DFT results

1. rhombohedral CuCNSe (No. 160): PET-OMAD-S (machine-learned potential) (remark: without LO-TO splitting) highest optical phonon frequency at Γ 2162 cm^-1
2. hexagonal MnPd5 (No. 189): DFT (PBEsol) (remark: not the ground state; without LO-TO splitting) highest optical phonon frequency at Γ 226 cm^-1
3. tetragonal CaTiAu2Ge (No. 119): PET-OMat-S (machine-learned potential) (remark: without LO-TO splitting) highest optical phonon frequency at Γ 228 cm^-1
4. cubic ZrNbAl4 (No. 216), biaxially strained by +1% in the (001) plane, cell otherwise fixed: HSE06 hybrid DFT (remark: without LO-TO splitting) highest optical phonon frequency at Γ 501 cm^-1
5. Pb2H2O2ClBr (P3m1): DFT (PBEsol) (remark: without LO-TO splitting) highest optical phonon frequency at Γ 3578 cm^-1
6. HgZn3Te4 (R3m): DFT (PBEsol) (remark: without LO-TO splitting) highest optical phonon frequency at Γ 191 cm^-1
7. NaIBr6 (R-3): PBEsol+SOC (remark: without LO-TO splitting) highest optical phonon frequency at Γ 206 cm^-1
8. 2H-chromium disulfide (No. 194): DFT-LDA (remark: without LO-TO splitting) highest optical phonon frequency at Γ 532 cm^-1
9. tetragonal HfPdCuSi2 (No. 119): HSE06 hybrid DFT (remark: without LO-TO splitting) highest optical phonon frequency at Γ 545 cm^-1
10. Cs2SrMg2S4 (C2/m): DFT (PBEsol) (remark: without LO-TO splitting) highest optical phonon frequency at Γ 385 cm^-1
11. tetragonal mercurous fluoride (No. 139), at 2 gigapascals: LDA+SOC (remark: without LO-TO splitting) highest optical phonon frequency at Γ 352 cm^-1
12. tetragonal AuCuIn2Te4 (No. 121): optB88-vdW (remark: without LO-TO splitting) highest optical phonon frequency at Γ 164 cm^-1
13. tetragonal InGaTe2 (No. 140), -1% strain applied along the [100] axis: BEEF-vdW (remark: without LO-TO splitting) highest optical phonon frequency at Γ 214 cm^-1
14. tetragonal Ga5P2As2Sb (No. 119): PET-OMat-S (machine-learned potential) (remark: without LO-TO splitting) highest optical phonon frequency at Γ 334 cm^-1
15. tetragonal NbFeNiSi2 (No. 119), in the unit cell of ZrFeNiSi2: r2SCAN meta-GGA (remark: without LO-TO splitting) highest optical phonon frequency at Γ 526 cm^-1
16. TiRuCoGa (F-43m): HSE06 hybrid DFT (remark: without LO-TO splitting) highest optical phonon frequency at Γ 274 cm^-1